PBEsol predicts that the HgK<sub>2</sub>GeSe<sub>4</sub>(100) surface in I-42m, no. 121 (thickness t = 15.9 Å) has a CBM depth below vacuum of 4.0 eV.
r2SCAN+D3(BJ)-ATM predicts that the Ba<sub>4</sub>SiCl<sub>4</sub>(001) surface in C2/m, no. 12 (thickness t = 9.7 Å) has a CBM depth below vacuum of 2.1 eV.
LAK gives the RuSeTe(001) surface in P2<sub>1</sub>3, no. 198 (thickness t = 9.2 Å) a CBM depth below vacuum of 4.2 eV.
HSE12 predicts that the (010) surface of MgCu2SiSSe3 in Cm (4.0 Å film) has a CBM depth below vacuum of 2.8 eV.
HSE06 gives the (11-20) surface of Rb2RhF6 in P-3m1 (11.8 Å film) a CBM depth below vacuum of 6.3 eV.
HSE06 gives S-site Se (next to 1 Mo and 2 W) in a sheet of MoWS<sub>2</sub>Te<sub>2</sub> (1 in every 12 substituted) (remark: doubtful) a CBM depth below vacuum of 3.2 eV.
HLE17 gives the Rb<sub>2</sub>SiH<sub>5</sub>F(100) surface in I4mm, no. 107 (thickness t = 8.6 Å) a CBM depth below vacuum of 1.9 eV.
SCAN+rVV10 gives the Al<sub>2</sub>Ga<sub>2</sub>NP<sub>3</sub>(11-20) surface in P3m1, no. 156 (thickness t = 3.7 Å) a CBM depth below vacuum of 3.5 eV.
r2SCAN gives the fluorite-type radium fluoride(110) surface (thickness t = 9.0 Å) a CBM depth below vacuum of 0.6 eV.
r2SCAN gives the (110) surface of RbSnCl2I in P21/m (9.2 Å film) a CBM depth below vacuum of 2.8 eV.
optPBE-vdW gives a sheet of ScBr<sub>2</sub>I in C2/m, no. 12 (2-layer-thick film) a CBM depth below vacuum of 4.3 eV.
HSE06 gives the CrCsSe<sub>2</sub>(11-20) surface in R-3m, no. 166 (thickness t = 9.6 Å) a CBM depth below vacuum of 2.6 eV.
r2SCAN predicts that S-site O in a sheet of tin disulfide (SnS<sub>2</sub>) (1 in every 24 substituted) has a CBM depth below vacuum of 5.2 eV.
r2SCAN predicts that the (110) surface of B4CO4 in I-4 (8.1 Å film) has a CBM depth below vacuum of 2.5 eV.
PBEsol gives the Ba<sub>4</sub>SbTe<sub>2</sub>Cl(100) surface in I4/mmm, no. 139 (thickness t = 3.4 Å) a CBM depth below vacuum of 2.2 eV.
r2SCAN+rVV10 gives the (101) surface of SrGaAlSe₄ in P4/nbm, no. 125 (film 9.6 angstroms in thickness) a CBM depth below vacuum of 3.6 eV.